Computed values

A neutral N interstitial in WGeSi [I4mm] (27-atom cell, from the pure elements) was studied in PBEsol, where its E_f equals 1.92 eV.
A neutral O interstitial in GeSi3 [P-4m2] (32-atom cell, Ge-rich) was studied in PBE (remark: doubtful: it includes the strain energy of another functional's geometry), where its E_f equals -2.36 eV.
Within vdW-DF-cx, a neutral Sn-on-Se antisite defect in rock-salt tin monoselenide [Fm-3m, no. 225] (32-atom simulation cell, Sn-rich chemical potentials) (remark: doubtful: it includes the strain energy of another functional's geometry) is found to have an E_f of 0.66 eV.
Within optB88-vdW, a neutral Se-on-Zr antisite defect in ZrSeTe [P3m1, no. 156] (27-atom cell, chemical potentials of the pure elements) (remark: doubtful: it includes the strain energy of another functional's geometry) is found to have an E_f of 3.97 eV.
A neutral Ca vacancy (next to 6 Te) in Ca4Te3Se [Pm-3m, no. 221] (32-atom cell, chemical potentials of the pure elements) was studied in SevenNet-0 (machine-learned potential), where its E_f equals 3.81 eV.
A neutral O vacancy (site 1 of 3) in GeTi3O8 [C2/m, no. 12] (48-atom cell, chemical potentials of the pure elements) was studied in r²SCAN+D3(BJ), where its E_f equals 4.58 eV.
A neutral In vacancy in In2SbAs [P-4m2, no. 115] (32-atom cell, chemical potentials of the pure elements) was studied in PET-OMAD-S (machine-learned potential), where its E_f equals 2.29 eV.
Within MACE-MPA-0 (machine-learned potential), a neutral Cd vacancy (next to 3 S and 1 Se) in Cd2SSe [P3m1, no. 156] (32-atom cell, chemical potentials of the pure elements) is found to have an E_f of 2.56 eV.
Within PBE, a neutral In-on-As antisite defect in Pd5InAs [P4/mmm, no. 123] (28-atom cell, chemical potentials of the pure elements) is found to have an E_f of 0.96 eV.
Within r²SCAN+D3(BJ), neutral interstitial Ga in GaAl3As4 [Amm2, no. 38] (64-atom cell, chemical potentials of the pure elements) (remark: doubtful: it includes the strain energy of another functional's geometry) is found to have an E_f of 3.08 eV.
Within PBE+D3(BJ), a neutral Ge vacancy (site 5 of 5) in SiGe5N8 [Cc, no. 9] (28-atom cell, chemical potentials of the pure elements) (remark: doubtful: it includes the strain energy of another functional's geometry) is found to have an E_f of 8.68 eV.
A neutral Pb-on-Te antisite defect in PbSnTe2 [R-3m, no. 166] (28-atom cell, chemical potentials of the pure elements) was studied in MACE-MPA-0 (machine-learned potential), where its E_f equals 1.56 eV.